Simulation summary

compound & space group & case & method & surface energy [J/m2] \\
\hline
orthorhombic TaNaO$_{3}$ & Pnma & (110) surface & r2SCAN & 1.1 \\